Calculated properties

When C10H10N2O2S [Cc] is calculated with r²SCAN+rVV10, the average Bader volume of C is 9.5 Å^3, the average Bader volume of H is 6.0 Å^3, the average Bader volume of O is 16.9 Å^3, the average Bader volume of N is 15.4 Å^3 and the average Bader volume of S is 24.8 Å^3.

When Ba2Cu2F7 [P-1] is calculated with DFT-r2SCAN, the closest Cu–F contact distance is 1.94 Å and the closest Ba–F contact distance is 2.52 Å.